Compound, Space group, System, Functional, Remark, Result
amorphous SiO2 terminated with 2.1 OSiMe3 and 2.1 OH per nm², -, "C atom (in C11H20O2; bonded to 4 C; one of 2 alike) of reacted 2,2,6,6-tetramethyl-3,5-heptanedione (enol) (turned into C12H23O2 (with CH3 from the slab, on Si)), coverage = 0.69/nm2", HSE06 ΔSCF on r²SCAN+rVV10 geometries, "not checked against measurements; one small patch, and a learned potential made the glass; the surface is metastable, as it has a lower form; other products may be lower", "core-level C 1s binding-energy shift (relative to C bonded to 4 C in gaseous Hthd, a mean over 2 such atoms) -1.32 eV"
"a 3-atom Mg cluster on hydroxylated monoclinic HfO2(-111), with 2.3 terminal OH and 2.3 bridging OH per nm²", -, unreacted with the surface, DFT-PBEsol, the same calculation in r2SCAN+rVV10 missed its lab check, energy of the heaped or upright form less the flat-lying form 0.65 eV
boron arsenide, F-43m, "under uniaxial compression along [100], all other stress components relaxed", DFT (r2SCAN), -, true compressive stress (at 12% compressive strain) 27.0 GPa; true compressive stress (at 14% compressive strain) 29.5 GPa; true compressive stress (at 16% compressive strain) 31.5 GPa; true compressive stress (at 18% compressive strain) 33.0 GPa; true compressive stress (at 20% compressive strain) 33.9 GPa; true compressive stress (at 22% compressive strain) 34.7 GPa
SiO2/Si(001) stack stretched biaxially by 1.5%, -, Si atom (bonded to 3 Si at 2.37 to 2.48 Å; 2.1 Å from the defect's centre; 8.6 Å into the Si from the interface) at a Si vacancy (charge +1; spin moment 1 μB; 7.6 Å into the Si from the interface) in a stack, PBEsol ΔSCF on HSE06 geometries, atoms' shifts narrowly missed their lab check; one small model of the interface; the mean of any spin-split line; the frozen core made Si's shifts 12% too large in test molecules, core-level Si 2p binding-energy shift (relative to the same atom without the defect) 0.41 eV
Ru(Me-amd)2 adsorbed on Al/Ru-terminated RuAl(110), -, "Me-amd: N,N'-dimethylacetamidinate", rev-vdW-DF2, -, shortest bond from adsorbate Ru to surface Al 2.28 Å; shortest bond from adsorbate Ru to surface Ru 2.99 Å; shortest bond from adsorbate N to surface Ru 2.08 Å; shortest bond from adsorbate C to surface Ru 2.19 Å; longest Ru-N bond length within the adsorbate 2.12 Å; longest C-N bond length within the adsorbate 1.47 Å
S substituting for Si at the (211) twin boundary in C11b WSi2, -, one solute atom per 0.85 nm², DFT (r2SCAN), not checked against measurements, free-surface segregation energy from a substitutional site in bulk WSi2 (negative if bound) (solute at its most stable site on either fracture surface) -3.19 eV
reaction Sc(cyclo[CCHCHCHCH])CpCl* → ScCpCl* + cyclo[CCHCHCHCH]* on Sc/Si-terminated ScSi(010) (axes c < a < b), -, -, harmonic transition-state theory on optB88-vdW//rev-vdW-DF2, the same calculation in rev-vdW-DF2 missed its lab check on barriers; the saddle has no imaginary mode on a rigid slab; DFT didn't follow the whole path, "log10 of the forward rate constant in s⁻¹ (200 °C) 0.8; log10 of the forward rate constant in s⁻¹ (300 °C) 3.0; log10 of the forward rate constant in s⁻¹ (400 °C) 4.5; log10 of the backward rate constant in s⁻¹ (300 °C, per site at unit coverages) 10.4"
atomic F on the Mo(100) surface, -, "1.3 F atoms/nm², most stable site", rev-vdW-DF2, -, vibrational frequency of F in the fixed host (lowest of three modes) 121 cm⁻¹; vibrational frequency of F in the fixed host (middle of three modes) 174 cm⁻¹; vibrational frequency of F in the fixed host (highest of three modes) 388 cm⁻¹
the aqueous oxidation of the Si-Ge bond of SiH2(OH)-GeH3 (a cluster model of SiGe) by ClO⁻, -, "3 further explicit waters, etchant at 1 mol/L, an alternative to the lowest path found, multistep oxidation", r²SCAN-D4/SMD//B3LYP-D4, "this method missed its lab check; only the oxidant's O transfer was searched, and its Cl transfer may be much faster; ωB97M-V's barriers for Ge and SiGe are far above those from measured etch rates", Gibbs energy barrier at 25 °C (largest rise from the reactants or any minimum reached first) 32.4 kJ/mol
polar orthorhombic (Pca21) Hf0.5Zr0.5O2 with Ba on 6.25% of the cation sites and Ta on 12.5% of the cation sites, -, "stress-free, one quasi-random Hf13Zr13Ta4Ba2O64 cell, uniform polarization reversal with oxygen crossing the cation planes, through Pbcm", DFT-PBEsol, the same calculation in r2SCAN+rVV10 missed its lab check; real films switch at far lower fields, intrinsic coercive field from the path's steepest slope (forward) 13.8 MV/cm; intrinsic coercive field from the path's steepest slope (backward) 15.8 MV/cm
bare c(4×4)β-reconstructed GaAs(001) surface, -, "reaction GeH4(g) → GeH3* + H* (dissociative adsorption) at the two atoms of one dimer (bare As and bare As), mid-block dimer, 1.28 nm² periodic cell", HSE06-D3(BJ)//r²SCAN+rVV10, r2SCAN+rVV10 missed its lab check on barriers; other bonds change too, reverse barrier 0.92 eV
"(Al,Sc):Hf0.5Zr0.5O2, tetragonal P42/nmc, 3.12% Al plus 3.12% Sc cation-site substitution with compensating vacancies on 1.56% of O sites", -, "stress-free, Hf15Zr15AlScO63 SQS supercell, one configuration", DFT (LDA), the same calculation in r2SCAN+rVV10 missed its lab check, energy relative to the polar Pca21 phase 8.7 meV per formula unit